DFT results

Crystal  Space group  Case  Functional  Result
ScAlO3  R3c  neutral Al vacancy, 40-atom cell  DFT-PBE  average outward relaxation of the first-neighbor shell around the defect 0.192 Å; maximum displacement of a host atom from its unrelaxed position 0.318 Å
monoclinic Ge11Si4C  Pm, #6  neutral V_Si (site 1 of 4), 32-atom cell  DFT-PBE  average outward relaxation of the first-neighbor shell around the defect -0.198 Å; maximum displacement of a host atom from its unrelaxed position 0.252 Å
monoclinic Co2PtNi3Si6  Pm, #6  neutral Co_Si (site 2 of 6), 24-atom cell  DFT-PBE  average outward relaxation of the first-neighbor shell around the defect -0.015 Å; maximum displacement of a host atom from its unrelaxed position 0.221 Å
cubic BaNbO3  -  neutral V_Nb, 40-atom cell  DFT-PBEsol  average outward relaxation of the first-neighbor shell around the defect 0.153 Å; maximum displacement of a host atom from its unrelaxed position 0.174 Å
hexagonal ordered W0.25Mo0.75N  P-6m2, #187  neutral V_Mo (site 2 of 2), 32-atom cell  DFT-PBEsol  average outward relaxation of the first-neighbor shell around the defect 0.003 Å; maximum displacement of a host atom from its unrelaxed position 0.099 Å
tetragonal Rh2Ni3Al10  P4/mmm, #123  neutral Ni_Rh, 30-atom cell  DFT-PBEsol  average outward relaxation of the first-neighbor shell around the defect -0.038 Å; maximum displacement of a host atom from its unrelaxed position 0.066 Å
tetragonal AlCu  P4/mmm, #123  neutral V_Al, under +1.5% of biaxial strain in the (001) plane, 32-atom cell  DFT-PBEsol  average outward relaxation of the first-neighbor shell around the defect -0.053 Å; maximum displacement of a host atom from its unrelaxed position 0.073 Å
rocksalt TiN  Fm-3m, #225  neutral V_N, 32-atom cell  DFT-r2SCAN  average outward relaxation of the first-neighbor shell around the defect 0.074 Å; maximum displacement of a host atom from its unrelaxed position 0.074 Å
fluorite-type CoSi2  -  neutral Si_Co, 24-atom cell  DFT-PBE  average outward relaxation of the first-neighbor shell around the defect 0.143 Å; maximum displacement of a host atom from its unrelaxed position 0.143 Å
W2B  I4/mcm  neutral B vacancy, 24-atom cell  DFT-r2SCAN  average outward relaxation of the first-neighbor shell around the defect -0.031 Å; maximum displacement of a host atom from its unrelaxed position 0.056 Å
tetragonal Ba2TiMoO6  P4/mmm, #123  neutral Ti_Ba, 30-atom cell  DFT-PBEsol  average outward relaxation of the first-neighbor shell around the defect -0.049 Å; maximum displacement of a host atom from its unrelaxed position 0.269 Å
monoclinic CdBiS2Br  C2/m, #12  neutral V_Bi, 30-atom cell  DFT-r2SCAN  average outward relaxation of the first-neighbor shell around the defect 0.084 Å; maximum displacement of a host atom from its unrelaxed position 0.751 Å
NbSiC2  R3m  neutral C vacancy (next to 1 Nb and 3 Si), 28-atom cell  DFT-r2SCAN  average outward relaxation of the first-neighbor shell around the defect -0.074 Å; maximum displacement of a host atom from its unrelaxed position 0.366 Å
Re3As2S3  P-62m  neutral S-on-Re antisite, 24-atom cell  DFT-PBEsol  average outward relaxation of the first-neighbor shell around the defect 0.070 Å; maximum displacement of a host atom from its unrelaxed position 0.138 Å
rhombohedral GaAlPSb  R3m, #160  neutral Sb_Al, 28-atom cell  DFT-PBEsol  average outward relaxation of the first-neighbor shell around the defect 0.282 Å; maximum displacement of a host atom from its unrelaxed position 0.830 Å
orthorhombic ordered Si0.5Sn0.5  Ama2, #40  neutral V_Sn (next to 2 Si and 2 Sn), 48-atom cell  DFT-r2SCAN  average outward relaxation of the first-neighbor shell around the defect -0.015 Å; maximum displacement of a host atom from its unrelaxed position 1.256 Å
Mg5ZnO6  C2/m  neutral Mg vacancy (site 3 of 3), 24-atom cell  DFT-r2SCAN  average outward relaxation of the first-neighbor shell around the defect 0.108 Å; maximum displacement of a host atom from its unrelaxed position 0.142 Å
Pt2SSe2Te  Cm  neutral Te-on-Pt antisite (next to 1 S, 3 Se and 2 Te), 36-atom cell  DFT-PBEsol  average outward relaxation of the first-neighbor shell around the defect 0.206 Å; maximum displacement of a host atom from its unrelaxed position 0.345 Å
NbWTe4  P-6m2  neutral Te vacancy (next to 3 Nb), 24-atom cell  rev-vdW-DF2  average outward relaxation of the first-neighbor shell around the defect 0.255 Å
monoclinic InGa2Al3As6  Pm, #6  neutral V_As (site 5 of 6), 24-atom cell  DFT-PBEsol  average outward relaxation of the first-neighbor shell around the defect -0.215 Å; maximum displacement of a host atom from its unrelaxed position 0.516 Å
cubic Zr3Ni3Sb4  I-43d, #220  neutral Ni_Zr, 40-atom cell  DFT-PBEsol  average outward relaxation of the first-neighbor shell around the defect 0.004 Å; maximum displacement of a host atom from its unrelaxed position 0.275 Å
triclinic RbAuIBr2  P-1, #2  neutral Au_I, 30-atom cell  DFT-r2SCAN  average outward relaxation of the first-neighbor shell around the defect -0.359 Å; maximum displacement of a host atom from its unrelaxed position 0.954 Å
tetragonal Ga2AlP3  I-4m2, #119  neutral Ga_Al, 30-atom cell  DFT-PBEsol  average outward relaxation of the first-neighbor shell around the defect -0.006 Å; maximum displacement of a host atom from its unrelaxed position 0.006 Å
trigonal ordered Ta0.5Nb0.5N  P-3m1, #164  neutral V_N (next to 3 Nb and 3 Ta), 32-atom cell  DFT-PBEsol  average outward relaxation of the first-neighbor shell around the defect -0.014 Å; maximum displacement of a host atom from its unrelaxed position 0.034 Å
triclinic Ga4AlPAs4  P1, #1  neutral V_Ga (site 3 of 4), 30-atom cell  DFT-PBE  average outward relaxation of the first-neighbor shell around the defect -0.238 Å; maximum displacement of a host atom from its unrelaxed position 0.253 Å
tetragonal TaTiCN  P4/mmm, #123  neutral C_N, 32-atom cell  DFT-r2SCAN  average outward relaxation of the first-neighbor shell around the defect -0.040 Å; maximum displacement of a host atom from its unrelaxed position 0.053 Å
monoclinic W3Ag  P2/m, #10  neutral V_W (site 2 of 2), 24-atom cell  DFT-PBE  average outward relaxation of the first-neighbor shell around the defect -0.028 Å; maximum displacement of a host atom from its unrelaxed position 0.348 Å
tetragonal ordered AlSb0.75P0.25  P-42m, #111  neutral P_Al, under -1% of biaxial strain in the (001) plane, 32-atom cell  DFT-PBEsol  average outward relaxation of the first-neighbor shell around the defect 0.051 Å; maximum displacement of a host atom from its unrelaxed position 0.218 Å
triclinic In2Ga3AlAs6  P1, #1  neutral As_In (site 2 of 2), 24-atom cell  DFT-r2SCAN  average outward relaxation of the first-neighbor shell around the defect 0.008 Å; maximum displacement of a host atom from its unrelaxed position 0.110 Å
rhombohedral BiFeO3  -  neutral Fe_Bi, 30-atom cell  DFT-PBE  average outward relaxation of the first-neighbor shell around the defect -0.189 Å; maximum displacement of a host atom from its unrelaxed position 0.309 Å
trigonal Pb3C2Ge  P3m1, #156  neutral V_Ge, 24-atom cell  DFT-PBE  average outward relaxation of the first-neighbor shell around the defect -0.345 Å; maximum displacement of a host atom from its unrelaxed position 0.711 Å
Y3C2I  P-3m1  neutral C vacancy, 24-atom cell  DFT-r2SCAN  average outward relaxation of the first-neighbor shell around the defect 0.103 Å; maximum displacement of a host atom from its unrelaxed position 0.106 Å